LDA on PBEsol geometries predicts that randomly distributed In_W substitutional defects in W (tungsten) in Im-3m, No. 229 (3.0 per 100 lattice sites) has a Fermi-level DOS per atom of 0.44 states/(eV atom). LDA on PBEsol geometries predicts that randomly placed Mo atoms on Sc sites in Al3Sc in Pm-3m (12.0 per 100 lattice sites, or 48% of the Sc sites) has a Fermi-level DOS per atom of 0.52 states/(eV atom). PBEsol on rescaled r2SCAN geometries gives a freestanding 1.17-nm-thick (01-11)-oriented thin film of Ta2N (ditantalum nitride) in P-3m1, No. 164 (15 atomic layers, both faces Ta-terminated and cut 0.18 Å above the next N layer) a Fermi-level DOS per atom of 0.579 states/(eV atom). r2SCAN on PBEsol geometries predicts that the amorphous phase of Ru60Ta15N25 (melt-quenched) (remark: its elements have begun to separate, so it may depend on the cell's size; a learned potential made the glass) has a g(E_F) of 0.67 states/(eV atom). PBEsol gives randomly placed Rh atoms on Ti sites in TiSi2 in Fddd (11.9 per 100 lattice sites, or 36% of the Ti sites) a Fermi-level DOS per atom of 0.35 states/(eV atom). RPBE on rescaled r2SCAN geometries predicts that a freestanding 0.83-nm-diameter nanowire oriented along the [100] direction of AuAl2 (purple plague) in Fm-3m, No. 225 (18 atoms per repeat, as Al12Au6) has a Fermi-level DOS per atom of 0.511 states/(eV atom). LDA on PBEsol geometries predicts that randomly placed Cu atoms on Ti sites in TiN in Fm-3m (2.9 per 100 lattice sites, or 6% of the Ti sites) has a Fermi-level DOS per atom of 0.38 states/(eV atom). LDA on PBEsol geometries predicts that randomly distributed Ag_Mo substitutional defects in Mo (molybdenum) in Im-3m, No. 229 (6.0 per 100 lattice sites) has a Fermi-level DOS per atom of 0.63 states/(eV atom).